Calculated properties

NiVO4 [C2/c], (110) surface, 13.6 Å film by BLYP (remark: doubtful: the run may have ended in a false, metastable or unconverged electronic or spin state) => work function 7.3 eV
Ca4ZnAl [P4/mmm], (110)-oriented surface, 10.4 Å film by OFR2 => work function 3.0 eV
HfTiSi [Pnma], (010)-oriented surface, 3.6 Å film by hybrid DFT (HSE06) => work function 3.5 eV
Ni2CuAl2 [P3m1], (11-20)-oriented surface, 5.9 Å film by r2SCAN+rVV10 => work function 4.7 eV